Calculated properties

Task: estimate the PBEsol on HSE06 geometries result for interstitial Ti in baddeleyite-type HfO2 (q = +3, S = 1/2, approximately C1 symmetry).
Answer: integrated spin density summed over all Hf sites 0.17 electrons, integrated spin density summed over all O sites 0.19 electrons and integrated spin density summed over all Ti sites 0.64 electrons